Computed values

- In5GaPSb5 (#8), neutral missing Sb atom (site 2 of 5), 36 atoms per supercell, pure elements as reference: PBEsol (remark: doubtful) defect formation enthalpy ΔH_f 1.9 eV
- disodium oxide (Na2O) (#136): HSE06 calculated bandgap 2.4 eV
- TlI3 (Pnma), (010) surface, 6.2 Å film: HSE06 mean distance to the closest neighbouring atom 3.036 Å, film thickness (nucleus to nucleus) 3.971 Å, shortest nearest-neighbor distance 2.823 Å
- Ba2IrZnN (P4/mmm): HSE06 (remark: doubtful: it includes the strain energy of another functional's geometry) formation enthalpy -0.4 eV/atom
- germanium(II) sulfide (GeS), neutral missing Ge atom in a sheet, germanium-rich, 32 atoms/cell: HSE06 (remark: doubtful: it includes the strain energy of another functional's geometry) defect formation enthalpy ΔH_f 2.7 eV
- In2Al3Sb5 (#8), Hg dopant on an In site, 1 out of 6: HSE06 (remark: doubtful: it includes the strain energy of another functional's geometry) substitution energy E_sub 1.1 eV
- Sn4Sb3AsS2Te8 (Cm): LDA (remark: doubtful: it includes the strain energy of another functional's geometry) formation enthalpy -0.2 eV/atom
- VCo3Se4 (#215): HSE06 calculated electronic gap between occupied and empty levels 0.056 eV
- Sc4CdZnO8 (#216), neutral missing Sc atom, 28 atoms per supercell, pure elements as reference: HSE06 (remark: doubtful: it includes the strain energy of another functional's geometry) defect formation enthalpy ΔH_f 14.7 eV
- FrTlCl3, (110) film, about 8 Å thick, with F for the outermost Cl: r2SCAN calculated min. direct gap 2.893 eV
- MgCd5Ga2 (#38): LDA (remark: doubtful: it includes the strain energy of another functional's geometry) ΔH_mix relative to Mg3Ga (Cmcm) and Cd3Ga (Cmcm) -28.36 meV/atom
- In4GaAsSb4 (#160), (11-20) surface, 9.0 Å thick: r2SCAN surface energy per unit area 0.4 J/m^2
- TiRh2, (010) film, about 8 Å thick, with Ni for the outermost Rh: PBEsol work function 4.2 eV
- KGdPdO3 (#12): TASK largest on-site spin moment 6.746 Bohr magnetons
- Li3Lu3SeS5 (#8): PET-MAD-S 1.6 (machine-learned potential) V/N 20 Å^3/atom
- Au3Sn2Ge2 (#12): PBEsol average DOS within approximately ±0.2 eV of the Fermi level 0.329 states/eV per atom
- Hg2STe (#122), Br dopant on a S site, 1 out of 8: PBEsol substitution energy E_sub -0.1 eV
- NaCaP (#216), (110) surface, 19.0 Å thick: r²SCAN+D3(BJ) calculated min. direct gap 1.987 eV
- Cs2PdAuO4 (#38): SevenNet-l3i5 (machine-learned potential) Hill-averaged shear modulus G_H 11.50 GPa, VRH Young's modulus 30.39 GPa, polycrystalline Poisson's ratio ν (Hill average) 0.322, speed of sound (longitudinal, polycrystalline) 2.879 km s⁻¹, speed of sound (shear waves, polycrystal) 1.476 km s⁻¹, θ_D from elastic constants 168.6 K
- Mn2HfWO8 (#65): PBEsol+SOC (remark: not the ground state; doubtful: the gap is so narrow that the bands may be inverted) electron effective mass 1.55 m₀
- Mg2Pd4Sn3, (001) film, ~9 Å slab cut parallel to the {0001} planes of the hexagonal parent structure: r2SCAN work function 4.8 eV
- CmO2 (#225), (311) surface, 9.7 Å thick: HSE06 largest on-site spin moment 5.896 Bohr magnetons
- CaMgBi, (100) film, about 9 Å thick (on the ordered crystal's own axes): HSE06 calculated bandgap 0.0 eV
- Co2FeSi (Fm-3m), Cu substituting for Fe, 1 in 8: PBEsol average DOS within approximately ±0.4 eV of the Fermi level 0.903 states/eV per atom, spin polarisation in the vicinity of the Fermi level -56.33 %, net spin magnetization integrated over the cell 38.75 Bohr magnetons, largest on-site spin moment 2.810 Bohr magnetons